Calculated properties

AlAsBBi in P3m1, #156
functional: DFT (PBEsol)
lowest zone-center optical phonon frequency (negative if imaginary): 50.67 cm^-1

RuPt in P4/mmm, -0.8% biaxial strain in the (001) plane
functional: DFT (PBEsol)
lowest zone-center optical phonon frequency (negative if imaginary): 163.2 cm^-1

cubic barium zirconate in Pm-3m, #221, +2% biaxial strain in the (111) plane, other dimensions held
functional: DFT (PBE)
lowest zone-center optical phonon frequency (negative if imaginary): 56.53 cm^-1
mean high-frequency relative permittivity: 4.883
polarization-averaged long-wavelength refractive index: 2.210
linear birefringence (e-ray index minus o-ray index): -0.015
lab value: unstrained BaZrO3 (Pm-3m): electronic permittivity 4

antifluorite Mg2Sn in Fm-3m
functional: PET-OMAD-S (machine-learned potential)
lowest zone-center optical phonon frequency (negative if imaginary): 185.9 cm^-1